A Ru atom (in a molecule with no bond to the surface; bonded to 10 C) of intact adsorbed (benzene)(1,3-cyclohexadiene)ruthenium on hydroxylated α-Al₂O₃(0001) surface with 15.3 bridging OH groups per nm² (coverage 0.73 per nm²) was studied in r²SCAN+rVV10, where its shortest Ru–C bond equals 2.14 Å, its largest bond length d(Ru–C) equals 2.27 Å and its height along the surface normal, measured from the adsorbate-free slab's topmost heavy atom equals 3.9 Å.